Calculated properties

Compound, Case, Functional, Remark, Gallium-71 quadrupolar coupling C_Q [MHz]
amorphous InGaZnO4, "Ga atom (bonded to 4 O; 3.34 Å from the defect) at an O vacancy holding two H (charge 0; as two H on metals; the missing O was bonded to 2 In and 1 Zn; nearest metals In at 2.0 Å, In at 2.4 Å, Zn at 3.2 Å, Ga at 3.3 Å and Ga at 3.6 Å)", HSE06 on r2SCAN geometries, such values missed their lab check; a learned potential made the glass, 24.5